Simulation summary

formula & theory & remark & result \\
\hline
AlAs0.625Sb0.375/GaAs0.4375Sb0.5625 heterostructure, pseudomorphic on InP(001) & HSE06+SOC & - & electron barrier from the first layer into the second -0.252 eV; hole barrier from the first layer into the second -0.578 eV; calculated first layer's gap 1.523 eV; calculated second layer's gap 0.693 eV \\
LaScO3/K0.5Na0.5SbO3 on KTa0.5Nb0.5O3(001) & a dielectric-dependent hybrid+SOC & this method failed a lab check: barrier for electrons & electron barrier from the first layer into the second -4.735 eV \\
GaAs/Al0.25Ga0.75As0.9375P0.0625 heterostructure, pseudomorphic on GaAs(001) & HSE06+SOC & - & electron barrier from the first layer into the second 0.200 eV; hole barrier from the first layer into the second 0.168 eV; calculated first layer's gap 1.304 eV; calculated second layer's gap 1.672 eV \\
Cd0.1875Mg0.8125Se/ZnS0.125Se0.3125Te0.5625 heterostructure, pseudomorphic on InP(001) & HSE06+SOC & - & electron barrier from the first layer into the second 0.193 eV; hole barrier from the first layer into the second -1.297 eV; calculated first layer's gap 3.011 eV; calculated second layer's gap 1.908 eV \\
InAs0.375P0.625/In0.625Ga0.375As on InP(001) & HSE06+SOC & - & electron barrier from the first layer into the second -0.197 eV; hole barrier from the first layer into the second -0.223 eV; calculated first layer's gap 0.956 eV; calculated second layer's gap 0.536 eV \\
LaScO3/Ba0.5Sr0.5TiO3 heterostructure, pseudomorphic on Ba0.5Sr0.5TiO3(001) & a dielectric-dependent hybrid+SOC & this method failed a lab check: barrier for electrons & electron barrier from the first layer into the second -2.706 eV \\
In0.125Al0.1875Ga0.6875N/GaN heterostructure, pseudomorphic on GaN(10−10) & HSE06+SOC & - & electron barrier from the first layer into the second 0.128 eV; calculated first layer's gap 3.024 eV; calculated second layer's gap 3.222 eV \\
In0.6875Al0.25Ga0.0625P/Si0.125Ge0.875 heterostructure, pseudomorphic on Ge(110) & HSE06+SOC & this method failed a lab check: barrier for electrons & electron barrier from the first layer into the second -0.324 eV \\